compound  system  method  remark  adhesion work of NiAl atop Cu [J m-2]
the fcc Cu(111) / CsCl-type NiAl(110) junction  listed from the bottom up, matched at 16:8 surface cells, strained by up to 2.6%, each crystal's close-packed rows turned from the last one's by 10°  DFT-PBEsol  the same calculation in r2SCAN missed its lab check; an idealized interface  2.90